Simulation summary

Formula & Space group & System & Method & Remark & Result \\
\hline
GaAl2Sb3 & Cc & holes & r²SCAN + SOC & The undoped crystal's own electrons and holes change the coefficient by 10 μV/K or more up to 10¹⁸ per cm³ at 900 K, and the second set's often at heavier doping and lower temperature too. Those values hang on the gap, and on giving electrons and holes the same relaxation time. r2SCAN usually makes a gap too narrow. HSE06 gives these bands a gap of 1.35 eV & Seebeck coefficient at 600 K (doping 1e+18 per cm³) 518 μV/K; Seebeck coefficient at 600 K (doping 1e+19 per cm³) 322 μV/K; Seebeck coefficient at 600 K (doping 1e+20 per cm³) 149 μV/K; Seebeck coefficient at 600 K (doping 1e+21 per cm³) 55 μV/K \\
Sm4O4Se3 & Amm2 & holes & r²SCAN + SOC & - & highest power factor over relaxation time (300 K) 43 ×10¹⁰ W/(m K² s); highest power factor over relaxation time (600 K) 86 ×10¹⁰ W/(m K² s); highest power factor over relaxation time (900 K) 110 ×10¹⁰ W/(m K² s) \\
Li₂SeO₄ & R3̄, rhombohedral & - & DFT-r2SCAN & - & mean phonon frequency (Li) 408 cm-1; mean phonon frequency (Se) 337 cm-1; mean phonon frequency (O) 456 cm-1 \\
Ba₂ZnV₂O₈ & P2₁/c, monoclinic & - & DFT-r2SCAN & - & strongest infrared line 823 cm-1; strongest infrared line's intensity 1137 km/mol; total infrared intensity 8397 km/mol; highest polar longitudinal frequency 948 cm-1 \\
Sr2InGaS5 & Cmc21 & - & DFT-r2SCAN & - & largest longitudinal e 0.29 C/m²; size of hydrostatic d 7.7 pC/N; largest thickness coupling k2 0.7 %; largest clamped film e31f 0.54 C/m²; largest harvesting figure 2.3 GPa \\
gamma-GaSe & R3m, rhombohedral & n-type conduction & r²SCAN + SOC & - & Seebeck coefficient at 900 K (doping 1e+18 per cm³) -682 μV/K; Seebeck coefficient at 900 K (doping 1e+19 per cm³) -485 μV/K; Seebeck coefficient at 900 K (doping 1e+20 per cm³) -292 μV/K; Seebeck coefficient at 900 K (doping 1e+21 per cm³) -122 μV/K \\
LaAs₂P₃ & P2₁/m, monoclinic & - & DFT-r2SCAN & - & vibrational free energy (50 K) 39 meV/atom; vibrational free energy (100 K) 35 meV/atom; vibrational free energy (200 K) 17 meV/atom; vibrational free energy (298 K) -11 meV/atom; vibrational free energy (600 K) -137 meV/atom; vibrational free energy (1000 K) -363 meV/atom \\
KNaS & Pnma, orthorhombic & - & DFT-r2SCAN & - & formation energy -1.30 eV per atom \\